First-principles data

## cubic PtGa4 in Im-3m, no. 229
G₀W₀@r2SCAN results
inelastic lifetime τ of 2 eV electrons in the G0W0 approximation: 5.3 fs
electron IMFP at 2 eV (G0W0): 5.5 nm
electron IMFP at 5 eV (G0W0): 2.1 nm

## MgFe2F6 in Pnnm
r2SCAN+U results
compression modulus: 33 GPa

## orthorhombic Ta3Al2 in Cmmm, no. 65, compare: mixture
DFT-PBEsol results
volume V from the PBE functional revised for solids (PBEsol): 16.67 Å3/atom
E_f (PBEsol): -0.224 eV per atom

## orthorhombic Mg2SbN in Cmcm, no. 63
DFT-r2SCAN results
net transport spin polarization along the majority-spin direction: 0.00 %
smallest principal plasma frequency: 1.32 eV
free-carrier plasma frequency along the direction where it is highest: 7.52 eV
ρλ: 17.6 10⁻¹⁶ Ω m²
ρ0λ along the optimal transport axis: 10.3 10⁻¹⁶ Ω m²
worst-axis ρλ product: 104.6 10⁻¹⁶ Ω m²

## monoclinic NaCuO2 in C2/m, no. 12
r2SCAN+rVV10 results
compression modulus: 78 GPa

## trigonal SeS in P3221, no. 154
vdW-DF-cx results
atomic volume: 23.2 Å3/atom

## monoclinic Li2O2 in C2/m, no. 12
DFT-r2SCAN results
magnetic moment per atom: 0.00 μB per atom

## rhombohedral Hg3IrO6 in R-3, no. 148
DFT-r2SCAN results
maximum local moment m_max: 1.01 μ_B
Js: 0.00 T
energetic preference for ferromagnetism over the lowest-lying alternative ordering: -79 meV per magnetic atom

## rhombohedral OsSi7 in R-3, no. 148, (02-21)-oriented surface
DFT-r2SCAN results
surface energy σ: 1.19 J m-2

## Ba5In2Se8 in Cmcm
r2SCAN+rVV10 results
volumetric mass density: 5.02 g cm⁻³
energy of cohesion: 4.31 eV per atom

## Ba3Cu2Sn2Se8 in I-42d
DFT-HSE06 results
formation energy from the elements: -1.19 eV per atom

## Sr3MoO6 in P21/c, temperature: 300
DFT-r2SCAN results
largest eigenvalue of κ_lat (r2SCAN, phonon BTE, T = 300 K): 1.43 W m⁻¹ K⁻¹
isotopically pure average lattice thermal conductivity at 300 K (r2SCAN, BTE): 1.33 W m⁻¹ K⁻¹
τ_4ph⁻¹/τ_tot⁻¹ for heat-carrying modes (r2SCAN-BTE, T = 300 K): 7.7 %
cutoff MFP giving half of the total lattice thermal conductivity at 300 K by the BTE with the r2SCAN meta-GGA: 16.4 nm
r2SCAN phonon thermal conductivity in the a direction at 300 K from Boltzmann transport theory: 1.22 W m⁻¹ K⁻¹
BTE-calculated b-direction phonon thermal conductivity κph at 300 K in r2SCAN: 1.38 W m⁻¹ K⁻¹

## monoclinic Ac2Be2O5 in C2/c, no. 15, (11-1)-oriented surface, alternative slab cut
DFT-r2SCAN results
surface energy σ: 1.39 J m-2

## tetragonal V5Ge3 in I4/mcm, no. 140
DFT-r2SCAN results
formation energy from the elements: -0.42 eV per atom
expt.: formation enthalpy -331.8 kJ/mol, or -0.4299 eV/atom (tetragonal, 298 K)

## InGeSiP in Pmc21
r2SCAN+rVV10 results
volumetric mass density: 4.43 g cm⁻³
ΔE vs. competing phases: 24 meV atom⁻¹
energy of cohesion: 3.92 eV per atom

## monoclinic LaScP2O2N4 in C2/c, no. 15
DFT-HSE06 results
calculated minimum direct band gap: 4.47 eV
calculated Eg^SOC: 4.23 eV
volumetric mass density: 4.73 g cm⁻³
ΔE vs. competing phases: 118 meV atom⁻¹